formula	space group	case	method	remark	result
ordered In₀.₄Al₀.₆Sb	Imm2	-	PET-MAD-S 1.6 (machine-learned potential)	-	arithmetic mean of the Voigt and Reuss shear moduli 24.08 GPa; VRH-averaged elastic modulus E 61.78 GPa; Poisson's ratio (Voigt–Reuss–Hill average) 0.283; hardness (Vickers, empirical estimate) 3.637 GPa; isotropic aggregate VP 4.053 km s⁻¹; speed of sound (shear waves, polycrystal) 2.231 km s⁻¹
PbSO₃ (010) surface	P2₁/m	t_film = 10.6 Å	r²SCAN	-	computed energy gap 3.50 eV
ilmenite-type CaSnO₃	-	-	DFT-LDA	doubtful: it includes the strain energy of another functional's geometry	formation energy -2.62 eV per atom
Ru₂P₃N	Pm	-	MACE-MPA-0 (machine-learned potential)	-	speed of sound (shear waves, polycrystal) 3.257 km s⁻¹; elastic Debye temperature θD 456.8 K
Mg₂CuInS₄ (100) surface	I4̄2m	t_film = 8.4 Å	HSEsol	doubtful: it includes the strain energy of another functional's geometry	specific surface energy 1.24 J m-2
WCrB₂ (100) surface	I4₁md	t_film = 6.0 Å	HSE	-	density of states within about 0.2 eV of the Fermi energy 0.333 states/eV per atom
LaPdIn (101̄0) surface	P6̄2m	t_film = 6.6 Å	r²SCAN	-	workfunction 2.57 eV
TiAl5	C2/m	Ge substituting for Al (site 1 of 3), 1 in 30	GGA-PBEsol	-	substitution energy -0.01 eV
AuGa	Pnma	Zn substituting for Ga, 1 in 16	GGA-PBEsol	-	density of states within about 0.4 eV of the Fermi energy 0.255 states/eV per atom
Cs3YF6	P-1	Se substituting for F (site 1 of 3), 1 in 18	DFT-LDA	doubtful: it includes the strain energy of another functional's geometry	substitution energy 5.67 eV
pyrite-type PtP₂	Pa3̄	substitutional nickel on the platinum site, substituted fraction x = 1/8	DFT-LDA	-	computed largest energy gap near the Fermi level 0.374 eV; computed electronic gap between occupied and empty levels 0.374 eV
CdI2-type SnSe₂	-	substitutional boron on the tin site, substituted fraction x = 1/9	r²SCAN+D3(BJ)	-	computed electronic gap between occupied and empty levels 0.000 eV
In₃Te (110) surface	P4/mmm	t_film = 11.1 Å	GGA-PBEsol	-	workfunction 4.11 eV
Y₃Al (311) surface	Pm3̄m	t_film = 8.5 Å	optPBE-vdW	-	density of states within about 0.2 eV of the Fermi energy 1.463 states/eV per atom
ordered In₀.₆₂₅Al₀.₃₇₅As₀.₅Sb₀.₅	R3m	neutral vacant indium site (site 1 of 5), 64-site supercell, all Δμ = 0 relative to the elemental phases	r²SCAN	doubtful	energy of formation 3.59 eV
ordered RbKCdSn₀.₅Si₀.₅	Amm2	-	r²SCAN0	-	computed energy gap 1.12 eV
RhNiAl₂ (110) surface	Fm3̄m	t_film = 16.6 Å	PET-OMat-S (machine-learned potential)	-	specific surface energy 1.46 J m-2
CsK₂InBr₄	I4/mmm	-	r²SCAN-L	-	volume 39.2 Å³/atom
ordered In₀.₇₅Ga₀.₂₅Te₀.₅Se₀.₅	Pm	-	r²SCAN+D3(BJ)	-	formation energy -0.52 eV per atom
AgCuAlGaSe₄	Pm	-	r²SCAN	-	volume 23.2 Å³/atom
CoCu (100) surface	P4/nmm	t_film = 7.1 Å	GGA-PBEsol	-	specific surface energy 2.29 J m-2
NbNi2	Fd-3m	Au substituting for Ni, 1 in 16	HSEsol	-	density of states within about 0.4 eV of the Fermi energy 0.638 states/eV per atom; spin polarisation of the electronic states near the Fermi level 6.85 %; net spin magnetic moment per cell 13.98 Bohr magnetons; largest single-site spin moment (m_max) 0.665 Bohr magnetons
VNiGe	Pnma	(110) surface, 4.6 Å film	r²SCAN+rVV10	-	computed energy gap 0.00 eV
Sc2ZrAlSi	P4/mmm	-	HSE	-	density of states within about 0.4 eV of the Fermi energy 0.352 states/eV per atom